Calculated properties

Calculations on the Vac_V (q = 0) defect in VMnYSi2 in #119 (calculated in a cell of 25 atoms) with r2SCAN+rVV10 (remark: doubtful) yield a density of states N(E) averaged over approximately EF ± 0.4 eV of 0.429 states/eV per atom, a spin polarization near the Fermi level of -14.84 %, a cell spin magnetic moment of 6.715 μB and a maximum spin magnetic moment on a single atom of 3.264 μB.
Calculations on Al4NiCo2Ru in #5 with PBEsol yield a density of states N(E) averaged over approximately EF ± 0.4 eV of 0.407 states/eV per atom, a spin polarization near the Fermi level of -0.14 % and a maximum spin magnetic moment on a single atom of 0.108 μB.